Computed values

DFT-r2SCAN run on Sr3Zn4Ga2 (No. 12) finished: interband imaginary permittivity ε″ at 0.5 eV = 84, interband imaginary permittivity ε″ at 0.75 eV = 51, interband imaginary permittivity ε″ at 1 eV = 30, interband imaginary permittivity ε″ at 1.25 eV = 25, interband imaginary permittivity ε″ at 1.5 eV = 17, interband imaginary permittivity ε″ at 2 eV = 7.5
DFT-r2SCAN run on Sr4GaGe3 (No. 25) finished: interband imaginary permittivity ε″ at 3 eV = 11, interband imaginary permittivity ε″ at 5 eV = 5.5
DFT-r2SCAN run on Ca3Mg3Ga8 (No. 71) finished: interband imaginary permittivity ε″ at 0.5 eV = 51, interband imaginary permittivity ε″ at 0.75 eV = 26, interband imaginary permittivity ε″ at 1 eV = 20, interband imaginary permittivity ε″ at 1.25 eV = 21, interband imaginary permittivity ε″ at 1.5 eV = 39, interband imaginary permittivity ε″ at 2 eV = 29
r2SCAN+rVV10 run on La2MgSb2 (No. 127) finished: interband imaginary permittivity ε″ at 0.5 eV = 22, interband imaginary permittivity ε″ at 0.75 eV = 8.2, interband imaginary permittivity ε″ at 1 eV = 8.2, interband imaginary permittivity ε″ at 1.25 eV = 17, interband imaginary permittivity ε″ at 1.5 eV = 21, interband imaginary permittivity ε″ at 2 eV = 18